With hybrid DFT (HSE06), we obtain for Pt incorporated on the Ag sublattice (next to 12 Ag) in Ag7Au (Fm-3m) (1 out of 28) a DOS near EF (about ±0.4 eV) of 0.227 states/eV per atom.
Calculations on In incorporated on the Mg sublattice in MgY3Zn4 (R-3m) (1 out of 4) with DFT (LDA) yield a DOS near EF (about ±0.4 eV) of 0.623 states/eV per atom.
With PET-OMat-S (machine-learned potential), we obtain for AlCuNiZr (F-43m) a volume per atom of 14.7 Å^3/atom.
With DFT (PBEsol), we obtain for Ca2O3Zn (Cmc2_1) a ΔEf of -2.43 eV/atom.
Calculations on a LaScSe2(11-20) slab (R-3m) (slab thickness = 15.9 Å) with PET-MAD-S 1.6 (machine-learned potential) yield an E_surf of 0.98 J m⁻².
Calculations on Ta incorporated on the Hf sublattice (15-fold site) in AlHf5Sn2 (C2/c) (1 out of 20) with DFT (PBEsol) yield a ΔE_sub of 0.58 eV.
With hybrid DFT (HSE06), we obtain for an ordered In0.25Al0.75As0.75Sb0.25(010) slab (Cm) (slab thickness = 8.3 Å) an E_surf of 0.64 J m⁻².
With DFT (PBEsol), we obtain for K2O4U (I4/mmm) a theoretical band gap of 2.00 eV.
With DFT (r2SCAN), we obtain for ZrSnO4 (I41md) an average electron effective mass of 0.37 m₀.
With DFT (PBEsol), we obtain for a neutral Mg-on-Al antisite in MgInAl (I4mm) (27-atom cell) a DOS near EF (about ±0.4 eV) of 0.436 states/eV per atom.
With GAM, we obtain for a Ga3NPSb(010) slab (Cm) (slab thickness = 7.5 Å) an electron affinity (EA) of 3.67 eV.
With DFT (PBEsol), we obtain for a PdSr2(100) slab (I4/mcm) (slab thickness = 11.1 Å) a theoretical band gap of 0.00 eV.
With PET-OMat-S (machine-learned potential), we obtain for C14 CeOs2 (P6_3/mmc) a ΔEf of -0.24 eV/atom.
Calculations on the (0001) surface of Au3Ag3Ga (P63/m) (11.8 Å film) with DFT (PBEsol) yield an E_surf of 0.95 J m⁻².
With optB88-vdW, we obtain for neutral antisite Ga on the Rh sublattice (next to 2 Ga, 2 Pt and 8 Rh) in GaPtRh6 (C2/m) (supercell of 32 atoms) a DOS near EF (about ±0.4 eV) of 1.164 states/eV per atom.
With RS-DDH, we obtain for Ga7Te10 (R32) a theoretical widest DOS gap near the Fermi level EF of 1.507 eV and a theoretical highest occupied to lowest unoccupied eigenvalue gap of 1.507 eV.